First-principles data

We ran r2SCAN on Y2GeO5 [Pnma] and found that its shear modulus of elasticity is 78 GPa and its Young's modulus is 200 GPa.